{"formula": "AgCu5Sn2", "sg": "Amm2", "xc": "RPBE", "remark": "doubtful: it includes the strain energy of another functional's geometry", "enthalpy of formation [eV per atom]": 0.13}
{"formula": "B2 RuAl", "sg": "Pm-3m", "xc": "PET-MAD-S 1.6 (machine-learned potential)", "enthalpy of formation [eV per atom]": -0.71, "expt.": "formation enthalpy = -120 kJ/mol"}
{"formula": "Al3InAs4", "sg": "P-43m", "xc": "PW91", "enthalpy of formation [eV per atom]": -0.45}
{"formula": "Al4AsSb3", "sg": "Cm", "xc": "TPSS", "remark": "doubtful: it includes the strain energy of another functional's geometry", "enthalpy of formation [eV per atom]": -0.20}
{"formula": "Hf3CN2", "sg": "P-3m1", "xc": "DFT (PBE)", "enthalpy of formation [eV per atom]": -1.55}
{"formula": "In2Te5", "sg": "Cmc21", "xc": "DFT (r2SCAN)", "remark": "doubtful: it includes the strain energy of another functional's geometry", "enthalpy of formation [eV per atom]": -0.31, "expt.": "In2Te5 (phase not stated): formation enthalpy = -175.3 kJ/mol (298.15 K)"}
{"formula": "Hf4Ta2In5", "sg": "C2/c", "xc": "optB88-vdW", "remark": "doubtful: it includes the strain energy of another functional's geometry", "enthalpy of formation [eV per atom]": -0.03}
{"formula": "BiInSe3", "sg": "C2/m", "case": "isolated sheet, layer count 1", "xc": "DFT (LDA)", "enthalpy of formation [eV per atom]": -0.37}
{"formula": "BiSbSeTe2", "sg": "C2/m", "case": "isolated sheet, layer count 1", "xc": "PET-OMat-S (machine-learned potential)", "remark": "doubtful: it includes the strain energy of another functional's geometry", "enthalpy of formation [eV per atom]": -0.24}
{"formula": "SnSi2", "sg": "P3m1", "xc": "r²SCAN+rVV10", "enthalpy of formation [eV per atom]": 0.16}
{"formula": "ScAlGa", "sg": "Imma", "xc": "DFT (LDA)", "remark": "doubtful: it includes the strain energy of another functional's geometry", "enthalpy of formation [eV per atom]": -0.57}
{"formula": "Sn6Ge8Si3C3", "sg": "Pm", "xc": "DFT (LDA)", "enthalpy of formation [eV per atom]": 0.46}
{"formula": "CdMg2ZnO4", "sg": "Amm2", "xc": "DFT (PBE)", "remark": "doubtful: it includes the strain energy of another functional's geometry", "enthalpy of formation [eV per atom]": -1.86}
{"formula": "In2CS", "sg": "P3m1", "xc": "PET-MAD-S 1.6 (machine-learned potential)", "enthalpy of formation [eV per atom]": 0.09}
{"formula": "BaZrTe6", "sg": "Amm2", "case": "sheet, 1 layer", "xc": "DFT (r2SCAN)", "remark": "doubtful: it includes the strain energy of another functional's geometry", "enthalpy of formation [eV per atom]": -0.77}
{"formula": "Be6TeSe5", "sg": "Cm", "xc": "PET-OMat-S (machine-learned potential)", "enthalpy of formation [eV per atom]": -0.72}